Relaxed structures from a DFT study of these cases:
- tricarbonyl(trimethylenemethane)ruthenium adsorbed on a full inhibitor layer of 1,2,4-triazole (bound by triazole → C2H2N3* + ½ H2; 5.4 per nm²) on bare Cu(111)
- the reaction [C2H2N3]* + Ru(tmm)(CO)3 → [C2H2N3]Ru(tmm)(CO)2* + CO (Ru(tmm)(CO)3 = tricarbonyl(trimethylenemethane)ruthenium) at a full inhibitor layer of 1,2,4-triazole (bound by triazole → C2H2N3* + ½ H2; 5.4 per nm²) on bare Cu(111)
- the reaction Ru(tmm)(CO)3 → Ru(tmm)(CO)2* + CO* (Ru(tmm)(CO)3 = tricarbonyl(trimethylenemethane)ruthenium) at a full inhibitor layer of 1,2,4-triazole (bound by triazole → C2H2N3* + ½ H2; 5.4 per nm²) on bare Cu(111)
- the reaction Ru(tmm)(CO)3 → Ru(CO)3* + tmm* (Ru(tmm)(CO)3 = tricarbonyl(trimethylenemethane)ruthenium) at a full inhibitor layer of 1,2,4-triazole (bound by triazole → C2H2N3* + ½ H2; 5.4 per nm²) on bare Cu(111)
- tricarbonyl(trimethylenemethane)ruthenium adsorbed on a full inhibitor layer of 1,2,4-triazole (bound by triazole → C2H2N3* + ½ H2; 5.4 per nm²), less one molecule per cell, on bare Cu(111)
- the reaction [C2H2N3]* + Ru(tmm)(CO)3 → [C2H2N3]Ru(tmm)(CO)2* + CO (Ru(tmm)(CO)3 = tricarbonyl(trimethylenemethane)ruthenium) at a full inhibitor layer of 1,2,4-triazole (bound by triazole → C2H2N3* + ½ H2; 5.4 per nm²), less one molecule per cell, on bare Cu(111)
- the reaction Ru(tmm)(CO)3 → Ru(tmm)(CO)2* + CO* (Ru(tmm)(CO)3 = tricarbonyl(trimethylenemethane)ruthenium) at a full inhibitor layer of 1,2,4-triazole (bound by triazole → C2H2N3* + ½ H2; 5.4 per nm²), less one molecule per cell, on bare Cu(111)

They can include metastable forms and reference structures, such as a clean host or a free molecule. Learned potentials proposed many of the starting structures, and made any amorphous part.

A slab (C21Cu108H20N21O3Ru), relaxed in r2SCAN+rVV10 with the first 54 atoms held:
174
Lattice="13.0813 0 0 -6.5407 11.3288 0 0 0 27.5" pbc="T T F"
Cu 2.907 0 6
Cu 7.267 0 6
Cu 11.628 0 6
Cu 0.727 1.259 6
Cu 5.087 1.259 6
Cu 9.448 1.259 6
Cu -1.454 2.518 6
Cu 2.907 2.518 6
Cu 7.267 2.518 6
Cu 0.727 3.776 6
Cu 5.087 3.776 6
Cu 9.448 3.776 6
Cu -1.454 5.035 6
Cu 2.907 5.035 6
Cu 7.267 5.035 6
Cu -3.634 6.294 6
Cu 0.727 6.294 6
Cu 5.087 6.294 6
Cu -1.454 7.553 6
Cu 2.907 7.553 6
Cu 7.267 7.553 6
Cu -3.634 8.811 6
Cu 0.727 8.811 6
Cu 5.087 8.811 6
Cu -5.814 10.07 6
Cu -1.453 10.07 6
Cu 2.907 10.07 6
Cu 1.454 0 8.055
Cu 5.814 0 8.055
Cu 10.174 0 8.055
Cu -0.727 1.259 8.055
Cu 3.634 1.259 8.055
Cu 7.994 1.259 8.055
Cu 1.454 2.518 8.055
Cu 5.814 2.518 8.055
Cu 10.174 2.518 8.055
Cu -0.727 3.776 8.055
Cu 3.634 3.776 8.055
Cu 7.994 3.776 8.055
Cu -2.907 5.035 8.055
Cu 1.454 5.035 8.055
Cu 5.814 5.035 8.055
Cu -0.727 6.294 8.055
Cu 3.634 6.294 8.055
Cu 7.994 6.294 8.055
Cu -2.907 7.553 8.055
Cu 1.454 7.553 8.055
Cu 5.814 7.553 8.055
Cu -5.087 8.811 8.055
Cu -0.727 8.811 8.055
Cu 3.634 8.811 8.055
Cu -2.907 10.07 8.055
Cu 1.454 10.07 8.055
Cu 5.814 10.07 8.055
Cu 8.725 0.004 10.078
Cu 2.162 1.248 10.09
Cu 6.534 1.256 10.08
Cu -0.031 2.499 10.081
Cu 4.334 2.519 10.107
Cu 6.516 3.74 10.133
Cu 2.186 3.758 10.112
Cu -0.02 5.039 10.13
Cu 4.352 5.023 10.076
Cu 8.735 5.012 10.105
Cu 2.177 6.248 10.119
Cu -2.181 6.288 10.067
Cu 6.553 6.284 10.073
Cu 0.027 7.536 10.114
Cu 4.347 7.558 10.079
Cu -2.201 8.819 10.112
Cu 2.152 8.802 10.082
Cu 6.517 8.764 10.119
Cu -4.371 10.028 10.071
Cu -0.014 10.038 10.143
Cu 4.38 10.058 10.143
Cu -2.183 11.3 10.08
Cu 6.511 11.303 10.072
Cu 10.887 1.247 10.169
Cu 8.71 2.503 10.165
Cu 10.885 3.762 10.152
Cu 8.715 7.537 10.167
Cu 5.041 1.248 12.048
Cu 5.089 6.295 12.03
Cu -1.421 7.596 12.024
Cu 7.261 10.024 12.042
Cu 7.265 0.011 12.065
Cu 0.697 1.185 12.071
Cu 0.726 3.746 12.061
Cu 7.247 5.025 12.067
Cu -3.583 6.304 12.138
Cu 2.908 7.54 12.059
Cu 2.889 10.049 12.065
Cu -3.675 11.276 12.054
Cu 9.469 1.184 12.204
Cu 2.814 2.373 12.169
Cu 7.135 2.528 12.217
Cu -1.447 2.591 12.18
Cu 9.355 3.71 12.199
Cu 5.054 3.815 12.183
Cu 2.947 5.034 12.192
Cu -1.418 5.101 12.164
Cu 0.77 6.215 12.209
Cu 7.299 7.483 12.206
Cu -3.664 8.792 12.218
Cu 5.017 8.786 12.226
Cu 0.748 8.856 12.234
Cu -1.415 10.124 12.209
Cu 5.101 11.243 12.225
N -2.566 5.491 13.825
N 3.796 4.12 13.898
N 12.149 0.627 14.006
N 8.748 1.263 14.042
N 7.554 1.946 14.049
N -1.066 1.999 14.008
N 3.122 2.915 14.015
N 9.714 4.38 14.036
N 0.975 6.823 14.064
N 6.671 7.618 14.066
N 0.872 8.195 14.091
N 5.466 8.284 14.084
N -3.252 9.335 14.071
N -2.045 9.999 14.065
C -2.328 6.003 15.05
C 12.612 0.311 15.224
C -0.677 2.396 15.221
C 4.15 4.446 15.159
H -1.726 6.889 15.201
C 8.899 0.791 15.281
C 7.079 1.835 15.292
C 3.123 2.617 15.309
C 9.539 4.313 15.348
C 1.229 6.453 15.322
C 6.797 7.064 15.273
C 4.961 8.078 15.304
C -3.74 9.493 15.304
C -1.902 10.5 15.294
H 4.692 5.349 15.403
C 1.065 8.543 15.366
H -0.686 3.435 15.52
H 6.271 10.623 15.526
H 9.766 0.219 15.579
H 6.152 2.295 15.608
H 1.368 5.421 15.611
H 7.658 6.474 15.556
H 4.005 8.473 15.616
H -4.684 9.074 15.613
H -1.035 11.07 15.594
H 2.66 1.724 15.706
H 1.038 9.57 15.7
H 8.95 3.548 15.83
N -0.306 1.38 16.008
N -2.91 5.301 16.014
N 7.886 1.124 16.091
N 3.754 3.545 16.052
N 5.76 7.332 16.076
N -2.931 10.205 16.096
N 1.287 7.491 16.164
O 7.413 5.041 17.729
O 7.04 9.696 17.707
H -2.385 6.759 18.036
H -2.538 8.601 18.044
C 7.724 5.962 18.337
C 7.485 8.841 18.33
C -2.712 7.657 18.545
Ru 8.289 7.465 19.374
C -2.804 7.644 19.971
H -2.866 5.479 20.074
H -3.254 9.762 20.084
C -3.205 6.395 20.542
C -3.422 8.798 20.547
C 6.902 7.345 20.692
O 6.101 7.281 21.505
H -3.402 6.345 21.605
H -3.626 8.806 21.61

A slab (C21Cu108H20N21O3Ru), relaxed in r2SCAN+rVV10 with the first 54 atoms held:
174
Lattice="13.0813 0 0 -6.5407 11.3288 0 0 0 27.5" pbc="T T F"
Cu 2.907 0 6
Cu 7.267 0 6
Cu 11.628 0 6
Cu 0.727 1.259 6
Cu 5.087 1.259 6
Cu 9.448 1.259 6
Cu -1.454 2.518 6
Cu 2.907 2.518 6
Cu 7.267 2.518 6
Cu 0.727 3.776 6
Cu 5.087 3.776 6
Cu 9.448 3.776 6
Cu -1.454 5.035 6
Cu 2.907 5.035 6
Cu 7.267 5.035 6
Cu -3.634 6.294 6
Cu 0.727 6.294 6
Cu 5.087 6.294 6
Cu -1.454 7.553 6
Cu 2.907 7.553 6
Cu 7.267 7.553 6
Cu -3.634 8.811 6
Cu 0.727 8.811 6
Cu 5.087 8.811 6
Cu -5.814 10.07 6
Cu -1.453 10.07 6
Cu 2.907 10.07 6
Cu 1.454 0 8.055
Cu 5.814 0 8.055
Cu 10.174 0 8.055
Cu -0.727 1.259 8.055
Cu 3.634 1.259 8.055
Cu 7.994 1.259 8.055
Cu 1.454 2.518 8.055
Cu 5.814 2.518 8.055
Cu 10.174 2.518 8.055
Cu -0.727 3.776 8.055
Cu 3.634 3.776 8.055
Cu 7.994 3.776 8.055
Cu -2.907 5.035 8.055
Cu 1.454 5.035 8.055
Cu 5.814 5.035 8.055
Cu -0.727 6.294 8.055
Cu 3.634 6.294 8.055
Cu 7.994 6.294 8.055
Cu -2.907 7.553 8.055
Cu 1.454 7.553 8.055
Cu 5.814 7.553 8.055
Cu -5.087 8.811 8.055
Cu -0.727 8.811 8.055
Cu 3.634 8.811 8.055
Cu -2.907 10.07 8.055
Cu 1.454 10.07 8.055
Cu 5.814 10.07 8.055
Cu 4.354 10.061 10.05
Cu 8.713 0.003 10.09
Cu 6.533 1.246 10.08
Cu 10.875 1.278 10.107
Cu -0.027 2.48 10.1
Cu 4.339 2.516 10.108
Cu 6.537 3.729 10.119
Cu 2.196 3.752 10.101
Cu -0.016 5.015 10.061
Cu 4.374 5.004 10.09
Cu 8.738 5.026 10.105
Cu -2.179 6.295 10.146
Cu 2.159 6.28 10.079
Cu 6.536 6.282 10.108
Cu -0.027 7.533 10.113
Cu 4.359 7.532 10.071
Cu 2.173 8.776 10.083
Cu 6.548 8.784 10.096
Cu -4.39 10.041 10.119
Cu -0.023 10.064 10.129
Cu -6.524 11.312 10.09
Cu -2.198 11.293 10.084
Cu 2.166 1.265 10.152
Cu 8.714 2.51 10.154
Cu 10.891 3.775 10.176
Cu -4.353 7.541 10.16
Cu -2.193 8.801 10.167
Cu 5.04 1.236 12.031
Cu 0.757 3.729 12.02
Cu 5.06 11.303 12.01
Cu 2.901 5.012 12.1
Cu 7.252 4.989 12.067
Cu 0.773 6.245 12.125
Cu 0.77 8.804 12.104
Cu 5.02 8.817 12.062
Cu 2.894 10.025 12.077
Cu -3.654 11.309 12.093
Cu 0.73 11.308 12.123
Cu 0.737 1.194 12.191
Cu 9.527 1.177 12.188
Cu -1.465 2.536 12.202
Cu 7.213 2.455 12.18
Cu 9.404 3.719 12.209
Cu 5.13 3.777 12.184
Cu -1.389 5.008 12.158
Cu -3.598 6.314 12.175
Cu 5.043 6.279 12.154
Cu 7.246 7.441 12.155
Cu 2.901 7.551 12.18
Cu -1.454 7.651 12.207
Cu -3.712 8.835 12.213
Cu -1.379 10.12 12.228
Cu 7.18 10.058 12.161
Cu 2.875 2.485 12.276
C 3.485 6.283 13.534
N -0.369 5.811 13.781
N 7.502 1.434 13.9
N 6.408 9.279 13.897
N 8.833 1.086 14.045
N 9.336 5.728 14.038
N -0.979 7.031 14.039
N 6.918 8.003 14.044
N -3.353 9.588 14.032
N 0.118 1.341 14.054
N -0.951 2.209 14.083
N 3.478 2.817 14.149
N 4.718 3.41 14.065
N 9.091 4.373 14.059
N -2.05 10.036 14.079
O 3.458 6.119 14.71
C 5.38 9.363 14.753
H 4.78 10.25 14.877
C 0.024 5.342 14.985
C 6.195 7.426 14.992
C 6.95 1.244 15.108
H 0.558 4.408 15.091
C 8.962 0.707 15.314
C 0.325 0.981 15.321
H 5.912 1.452 15.306
C 5.048 3.742 15.312
C 8.731 4.099 15.317
C 9.12 6.155 15.28
C -3.79 9.643 15.297
C -1.29 2.317 15.367
H 6.365 6.424 15.35
C -0.915 7.177 15.354
C -1.805 10.308 15.361
C 3.167 2.838 15.45
N 5.222 8.232 15.45
O 1.429 9.123 15.461
H 1.11 0.299 15.61
H 5.991 4.209 15.557
H -3.838 7.186 15.567
H -4.785 9.346 15.586
H 9.901 0.39 15.742
H 10.992 2.958 15.706
H 8.478 3.11 15.662
H -0.836 10.613 15.719
H 2.244 2.439 15.839
H -1.316 8.032 15.873
C 2.305 8.529 15.926
N 7.819 0.801 16.012
N -0.303 6.152 15.977
N 8.736 5.178 16.109
N -0.526 1.566 16.174
N 4.119 3.396 16.207
N -2.863 10.079 16.152
Ru 3.637 7.43 16.661
H 5.958 5.701 17.505
C 2.399 6.551 17.73
C 5.157 6.315 17.913
H 7.615 7.55 17.953
C 6.766 8.204 18.116
C 5.504 7.687 18.239
H 4.436 9.586 18.22
H 6.952 9.263 18.255
C 4.291 8.515 18.354
O 1.702 6.017 18.464
H 4.552 5.769 18.63
H 3.646 8.304 19.204

A slab (C21Cu108H20N21O3Ru, net moment 1 μB), relaxed in r2SCAN+rVV10 with the first 54 atoms held:
174
Lattice="13.0813 0 0 -6.5407 11.3288 0 0 0 27.5" pbc="T T F"
Cu 2.907 0 6
Cu 7.267 0 6
Cu 11.628 0 6
Cu 0.727 1.259 6
Cu 5.087 1.259 6
Cu 9.448 1.259 6
Cu -1.454 2.518 6
Cu 2.907 2.518 6
Cu 7.267 2.518 6
Cu 0.727 3.776 6
Cu 5.087 3.776 6
Cu 9.448 3.776 6
Cu -1.454 5.035 6
Cu 2.907 5.035 6
Cu 7.267 5.035 6
Cu -3.634 6.294 6
Cu 0.727 6.294 6
Cu 5.087 6.294 6
Cu -1.454 7.553 6
Cu 2.907 7.553 6
Cu 7.267 7.553 6
Cu -3.634 8.811 6
Cu 0.727 8.811 6
Cu 5.087 8.811 6
Cu -5.814 10.07 6
Cu -1.453 10.07 6
Cu 2.907 10.07 6
Cu 1.454 0 8.055
Cu 5.814 0 8.055
Cu 10.174 0 8.055
Cu -0.727 1.259 8.055
Cu 3.634 1.259 8.055
Cu 7.994 1.259 8.055
Cu 1.454 2.518 8.055
Cu 5.814 2.518 8.055
Cu 10.174 2.518 8.055
Cu -0.727 3.776 8.055
Cu 3.634 3.776 8.055
Cu 7.994 3.776 8.055
Cu -2.907 5.035 8.055
Cu 1.454 5.035 8.055
Cu 5.814 5.035 8.055
Cu -0.727 6.294 8.055
Cu 3.634 6.294 8.055
Cu 7.994 6.294 8.055
Cu -2.907 7.553 8.055
Cu 1.454 7.553 8.055
Cu 5.814 7.553 8.055
Cu -5.087 8.811 8.055
Cu -0.727 8.811 8.055
Cu 3.634 8.811 8.055
Cu -2.907 10.07 8.055
Cu 1.454 10.07 8.055
Cu 5.814 10.07 8.055
Cu 8.719 0 10.085
Cu 6.533 1.247 10.076
Cu 2.163 1.27 10.142
Cu 10.876 1.277 10.113
Cu -0.028 2.486 10.11
Cu 4.335 2.513 10.104
Cu 6.534 3.73 10.114
Cu 2.194 3.759 10.113
Cu -0.023 5.015 10.065
Cu 4.364 5.005 10.096
Cu 8.738 5.027 10.106
Cu -2.171 6.286 10.149
Cu 2.173 6.283 10.073
Cu 6.538 6.281 10.098
Cu -4.347 7.54 10.148
Cu -0.025 7.542 10.085
Cu 4.355 7.533 10.074
Cu 2.181 8.774 10.084
Cu 6.546 8.788 10.1
Cu -4.392 10.038 10.123
Cu -0.03 10.061 10.12
Cu 4.356 10.061 10.055
Cu -6.527 11.313 10.098
Cu -2.199 11.289 10.083
Cu 8.713 2.51 10.155
Cu 10.889 3.77 10.19
Cu -2.193 8.798 10.174
Cu 5.036 1.232 12.028
Cu 0.751 3.756 12.036
Cu 5.051 11.291 12.025
Cu 7.245 4.992 12.064
Cu 2.884 5.051 12.138
Cu 0.755 6.28 12.064
Cu 5.053 6.284 12.137
Cu 7.257 7.448 12.124
Cu 0.776 8.814 12.09
Cu 5.02 8.814 12.073
Cu 2.898 10.024 12.091
Cu -3.655 11.317 12.079
Cu 0.732 11.298 12.093
Cu 0.739 1.199 12.184
Cu 9.506 1.178 12.189
Cu 7.192 2.457 12.172
Cu 11.607 2.512 12.22
Cu 9.383 3.722 12.214
Cu 5.11 3.781 12.168
Cu -1.397 4.98 12.191
Cu -3.586 6.322 12.164
Cu -1.415 7.626 12.19
Cu 2.896 7.557 12.225
Cu -3.694 8.84 12.214
Cu -1.382 10.118 12.247
Cu 7.176 10.059 12.181
Cu 2.863 2.499 12.268
C 3.572 6.328 13.559
N 7.494 1.559 13.936
N -0.649 5.649 13.925
N 8.805 1.147 14.045
N 4.701 3.399 14.048
N 9.394 5.75 14.037
N -0.833 7.015 13.987
N 6.987 7.968 14.017
N 6.452 9.237 13.983
N 0.164 1.349 14.058
N -0.946 2.161 14.109
N 9.038 4.424 14.062
N -3.328 9.507 14.066
N -2.048 10.007 14.113
N 3.444 2.856 14.158
O 3.642 6.15 14.74
C 0.061 5.333 15.017
C 6.405 7.34 15.019
C 5.548 9.278 14.963
C 6.938 1.3 15.125
C -0.217 7.405 15.105
H 0.359 4.319 15.239
H 4.955 10.149 15.192
C 8.926 0.672 15.282
C 0.394 0.966 15.312
H 5.906 1.517 15.341
C 5.057 3.749 15.279
C 9.399 6.154 15.302
H 6.624 6.32 15.293
C -3.77 9.554 15.327
C 11.793 2.213 15.395
C 8.826 4.137 15.35
H -0.181 8.435 15.414
C -1.819 10.297 15.395
C 3.145 2.922 15.459
H 6.023 4.183 15.489
H 1.217 0.318 15.577
H -3.408 7.156 15.59
N 5.493 8.115 15.639
H -4.754 9.224 15.613
H 9.856 0.288 15.671
H 8.525 3.163 15.699
H 10.962 2.803 15.75
N 0.342 6.393 15.778
H -0.871 10.668 15.752
H 2.211 2.568 15.866
N 7.794 0.761 15.995
N -0.485 1.481 16.183
N 4.127 3.462 16.196
N 9.038 5.185 16.158
N -2.866 10.03 16.186
O 1.914 9.198 16.525
C 2.717 8.378 16.574
Ru 4.02 7.099 16.824
H 6.459 5.073 17.568
C 2.763 6.031 17.698
H 7.956 6.953 17.726
C 5.646 5.638 18.012
C 7.134 7.568 18.074
O 2.038 5.363 18.273
C 5.867 6.983 18.327
H 7.304 8.619 18.264
H 4.853 5.054 18.455
C 4.713 7.803 18.686
H 4.906 8.871 18.753
H 4.085 7.447 19.497

A slab (C21Cu108H20N21O3Ru), relaxed in r2SCAN+rVV10 with the first 54 atoms held:
174
Lattice="13.0813 0 0 -6.5407 11.3288 0 0 0 27.5" pbc="T T F"
Cu 2.907 0 6
Cu 7.267 0 6
Cu 11.628 0 6
Cu 0.727 1.259 6
Cu 5.087 1.259 6
Cu 9.448 1.259 6
Cu -1.454 2.518 6
Cu 2.907 2.518 6
Cu 7.267 2.518 6
Cu 0.727 3.776 6
Cu 5.087 3.776 6
Cu 9.448 3.776 6
Cu -1.454 5.035 6
Cu 2.907 5.035 6
Cu 7.267 5.035 6
Cu -3.634 6.294 6
Cu 0.727 6.294 6
Cu 5.087 6.294 6
Cu -1.454 7.553 6
Cu 2.907 7.553 6
Cu 7.267 7.553 6
Cu -3.634 8.811 6
Cu 0.727 8.811 6
Cu 5.087 8.811 6
Cu -5.814 10.07 6
Cu -1.453 10.07 6
Cu 2.907 10.07 6
Cu 1.454 0 8.055
Cu 5.814 0 8.055
Cu 10.174 0 8.055
Cu -0.727 1.259 8.055
Cu 3.634 1.259 8.055
Cu 7.994 1.259 8.055
Cu 1.454 2.518 8.055
Cu 5.814 2.518 8.055
Cu 10.174 2.518 8.055
Cu -0.727 3.776 8.055
Cu 3.634 3.776 8.055
Cu 7.994 3.776 8.055
Cu -2.907 5.035 8.055
Cu 1.454 5.035 8.055
Cu 5.814 5.035 8.055
Cu -0.727 6.294 8.055
Cu 3.634 6.294 8.055
Cu 7.994 6.294 8.055
Cu -2.907 7.553 8.055
Cu 1.454 7.553 8.055
Cu 5.814 7.553 8.055
Cu -5.087 8.811 8.055
Cu -0.727 8.811 8.055
Cu 3.634 8.811 8.055
Cu -2.907 10.07 8.055
Cu 1.454 10.07 8.055
Cu 5.814 10.07 8.055
Cu 2.178 1.259 10.134
Cu 6.534 1.26 10.064
Cu 10.876 1.266 10.12
Cu -0.038 2.486 10.114
Cu 4.334 2.517 10.115
Cu 2.171 3.726 10.115
Cu 6.532 3.748 10.107
Cu -0.021 5.011 10.079
Cu 4.357 5.008 10.052
Cu 8.743 5.024 10.109
Cu -2.189 6.259 10.123
Cu 2.162 6.275 10.076
Cu 6.576 6.3 10.091
Cu -0.012 7.523 10.07
Cu 4.364 7.543 10.059
Cu -2.216 8.81 10.126
Cu 2.186 8.815 10.076
Cu -4.402 10.04 10.135
Cu 4.349 10.038 10.116
Cu -0.027 10.058 10.084
Cu -2.192 11.292 10.077
Cu 2.195 11.325 10.104
Cu 6.546 11.312 10.096
Cu 8.71 2.52 10.154
Cu 10.89 3.755 10.214
Cu -4.359 7.556 10.176
Cu 6.525 8.79 10.156
Cu 5.044 1.221 12.034
Cu 5.09 6.249 12.012
Cu 2.898 7.482 12.049
Cu 0.74 8.779 12.046
Cu 0.703 11.314 12.045
Cu 5.042 11.294 12.047
Cu 0.779 1.232 12.129
Cu 0.741 3.755 12.071
Cu 5.084 3.823 12.127
Cu 2.886 5.018 12.055
Cu 7.261 5.011 12.065
Cu 0.73 6.285 12.139
Cu -1.423 7.557 12.063
Cu -3.627 11.312 12.082
Cu 9.461 1.238 12.182
Cu 7.159 2.491 12.162
Cu 9.401 3.764 12.239
Cu -1.367 5.015 12.237
Cu -3.576 6.352 12.168
Cu 7.249 7.462 12.236
Cu 5.028 8.732 12.175
Cu -1.36 10.069 12.183
Cu 2.836 10.088 12.186
Cu 7.189 10.085 12.196
Cu 11.591 2.479 12.264
Cu -3.658 8.848 12.256
Cu 2.915 2.483 12.355
N 3.979 8.438 13.942
N 0.275 1.324 13.993
N 8.775 1.315 14.039
N 7.477 1.769 13.981
N 4.727 3.669 14.014
N 9.286 5.843 14.035
N 6.726 9.453 14.031
N -1.006 1.793 14.149
N 9.042 4.491 14.085
N 7.033 8.115 14.106
N -3.176 9.523 14.106
N 3.118 9.499 14.127
N -1.865 9.939 14.063
C -0.74 4.92 14.229
N 3.683 2.83 14.31
H -0.431 3.909 14.446
H 2.469 5.869 14.402
C 0.277 5.877 14.509
H 0.565 8.047 14.459
H -1.733 5.151 14.598
C 1.601 5.399 14.846
H 1.69 4.319 14.894
C -0.029 7.238 14.875
H -1.086 7.485 14.931
C 3.705 7.562 14.9
H 4.234 6.632 15.029
C 0.811 1.275 15.207
C 6.952 1.523 15.182
C 5.163 4.165 15.172
H 6.018 4.823 15.226
C 2.377 9.186 15.175
C 6.209 9.77 15.223
C 8.932 0.842 15.272
C 9.377 6.248 15.3
C 6.703 7.742 15.343
C -1.538 10.265 15.311
H 1.796 0.867 15.375
H 5.933 1.76 15.44
C 8.981 4.194 15.389
C -3.537 9.651 15.39
C -1.131 2.009 15.465
H 5.84 10.752 15.465
H 9.858 0.411 15.612
C 3.58 2.887 15.647
H -3.505 7.271 15.569
H 1.601 9.82 15.574
H -0.56 10.623 15.589
H 6.866 6.744 15.719
N 2.688 7.975 15.678
H 8.775 3.207 15.765
H -4.518 9.406 15.759
H 11.061 2.431 15.904
N 7.824 0.946 16.021
N 6.193 8.741 16.075
N -0.029 1.697 16.161
H 2.842 2.346 16.215
N 4.476 3.704 16.219
N 9.183 5.256 16.178
N -2.549 10.099 16.172
Ru 1.227 6.671 16.624
C -0.065 5.478 17.295
O -0.842 4.744 17.69
C 2.582 5.997 17.834
C 0.621 8.105 17.766
O 0.232 8.96 18.407
O 3.353 5.635 18.585

A slab (C21Cu108H20N21O3Ru), relaxed in r2SCAN+rVV10 with the first 54 atoms held:
174
Lattice="13.0813 0 0 -6.5407 11.3288 0 0 0 27.5" pbc="T T F"
Cu 2.907 0 6
Cu 7.267 0 6
Cu 11.628 0 6
Cu 0.727 1.259 6
Cu 5.087 1.259 6
Cu 9.448 1.259 6
Cu -1.454 2.518 6
Cu 2.907 2.518 6
Cu 7.267 2.518 6
Cu 0.727 3.776 6
Cu 5.087 3.776 6
Cu 9.448 3.776 6
Cu -1.454 5.035 6
Cu 2.907 5.035 6
Cu 7.267 5.035 6
Cu -3.634 6.294 6
Cu 0.727 6.294 6
Cu 5.087 6.294 6
Cu -1.454 7.553 6
Cu 2.907 7.553 6
Cu 7.267 7.553 6
Cu -3.634 8.811 6
Cu 0.727 8.811 6
Cu 5.087 8.811 6
Cu -5.814 10.07 6
Cu -1.453 10.07 6
Cu 2.907 10.07 6
Cu 1.454 0 8.055
Cu 5.814 0 8.055
Cu 10.174 0 8.055
Cu -0.727 1.259 8.055
Cu 3.634 1.259 8.055
Cu 7.994 1.259 8.055
Cu 1.454 2.518 8.055
Cu 5.814 2.518 8.055
Cu 10.174 2.518 8.055
Cu -0.727 3.776 8.055
Cu 3.634 3.776 8.055
Cu 7.994 3.776 8.055
Cu -2.907 5.035 8.055
Cu 1.454 5.035 8.055
Cu 5.814 5.035 8.055
Cu -0.727 6.294 8.055
Cu 3.634 6.294 8.055
Cu 7.994 6.294 8.055
Cu -2.907 7.553 8.055
Cu 1.454 7.553 8.055
Cu 5.814 7.553 8.055
Cu -5.087 8.811 8.055
Cu -0.727 8.811 8.055
Cu 3.634 8.811 8.055
Cu -2.907 10.07 8.055
Cu 1.454 10.07 8.055
Cu 5.814 10.07 8.055
Cu 8.725 0.004 10.078
Cu 2.179 1.253 10.099
Cu 6.535 1.259 10.079
Cu -0.033 2.499 10.075
Cu 4.34 2.525 10.124
Cu 2.178 3.74 10.09
Cu 6.516 3.742 10.137
Cu -0.019 5.041 10.141
Cu 4.366 5.015 10.078
Cu 8.729 5.003 10.088
Cu -2.179 6.278 10.077
Cu 2.162 6.265 10.082
Cu 6.549 6.288 10.082
Cu 0.017 7.536 10.128
Cu 8.707 7.547 10.15
Cu 4.346 7.553 10.08
Cu -2.2 8.814 10.119
Cu 2.151 8.801 10.085
Cu 6.517 8.766 10.126
Cu -4.368 10.036 10.075
Cu -0.017 10.039 10.141
Cu 4.378 10.052 10.142
Cu -2.181 11.299 10.087
Cu 6.512 11.304 10.077
Cu 10.887 1.24 10.164
Cu 8.716 2.505 10.166
Cu 10.891 3.764 10.158
Cu 5.066 6.277 12.049
Cu 7.262 10.03 12.049
Cu 7.263 0.008 12.063
Cu 0.719 1.201 12.058
Cu 5.048 1.241 12.052
Cu 0.74 3.737 12.063
Cu 2.91 5.003 12.065
Cu 7.258 5.03 12.065
Cu -3.612 6.28 12.087
Cu 2.899 7.517 12.058
Cu -1.445 7.571 12.05
Cu 2.885 10.041 12.065
Cu -3.673 11.289 12.068
Cu 9.476 1.186 12.201
Cu 2.837 2.418 12.222
Cu 7.159 2.525 12.196
Cu -1.429 2.558 12.16
Cu 9.375 3.741 12.203
Cu 5.074 3.834 12.229
Cu -1.402 5.094 12.198
Cu 0.782 6.216 12.227
Cu 7.295 7.479 12.221
Cu -3.673 8.775 12.213
Cu 5.011 8.765 12.223
Cu 0.734 8.853 12.223
Cu -1.42 10.112 12.218
Cu 5.108 11.221 12.228
N 8.739 1.248 14.034
N 7.528 1.901 14.02
N 11.944 1.945 13.993
N 9.763 4.363 14.037
N -2.254 5.237 13.977
N -3.301 9.375 14.05
N 12.016 0.574 14.066
N 3.326 2.791 14.084
N 4.331 3.734 14.06
N 1.076 6.857 14.066
N 6.666 7.604 14.084
N 0.901 8.225 14.077
N 5.429 8.212 14.068
N -2.061 9.977 14.07
C 6.996 1.703 15.231
C -0.865 2.403 15.202
C -2.158 5.777 15.202
C 12.333 0.29 15.328
C 8.844 0.711 15.251
C 2.897 2.749 15.348
C 4.418 4.198 15.312
C 9.312 4.435 15.29
C 1.436 6.527 15.312
C 6.826 7.148 15.33
C 4.938 8.067 15.302
C 1.162 8.609 15.328
C -3.794 9.53 15.282
C -1.907 10.438 15.314
H 6.037 2.108 15.517
H -0.851 3.45 15.459
H -1.402 6.505 15.461
H 9.697 0.129 15.564
H 8.48 3.847 15.645
H 5.116 4.969 15.607
H 1.644 5.512 15.619
H 3.965 8.436 15.594
H -4.762 9.154 15.571
H 1.102 9.639 15.648
H -1.014 10.949 15.641
H 2.111 2.088 15.685
H 7.721 6.634 15.653
H 5.903 10.617 15.711
N 7.783 0.97 16.026
N 10.005 5.3 16.045
N -0.622 1.404 16.07
N 3.553 3.605 16.142
N 5.78 7.424 16.12
N 1.494 7.587 16.126
N -2.958 10.177 16.097
H 2.244 0.484 17.517
O 0.204 4.691 17.85
C 3.339 9.987 17.818
C -0.011 3.564 17.975
H 6.95 10.244 18.008
Ru -0.291 1.715 18.175
C 1.884 1.121 18.319
H 2.537 1.935 18.61
C 10.959 1.851 18.636
C 6.621 10.911 18.799
O 3.116 9.77 18.898
O 9.867 1.934 18.986
C 1.01 0.552 19.29
H 5.893 10.498 19.486
C 0.45 1.496 20.217
H 1.07 2.317 20.557
H -0.295 1.149 20.923
